According to PBEsol+D3(BJ)-ATM, ScInS2 (space group P63/mmc) (-4.5% biaxial strain in the (0001) plane, other dimensions held) has a wavenumber of the lowest-lying optical phonon at the Brillouin zone centre (negative if imaginary) of 45.88 cm⁻¹.